Computed values

Within mBEEF, a neutral Fe vacancy (next to 6 Fe and 2 Ti) in TiFe7 (Im-3m) (32-atom cell, Ti-rich) (remark: doubtful: it includes the strain energy of another functional's geometry) is found to have an energy of formation of 1.55 eV.